| compound | symmetry | system | method | result |
|---|---|---|---|---|
| ScInN2 | R3m, #160 | -1.5% biaxial strain in the (0001) plane, other dimensions held | DFT (LDA) | energy relative to the unstrained structure 7.518 meV per atom; average in-plane normal stress (+ tensile, − compressive) -5.700 GPa |
| LaAuAl | Imm2, #44 | - | LDA (VWN) | DOS within ~0.4 eV of E_F 0.673 states/eV per atom |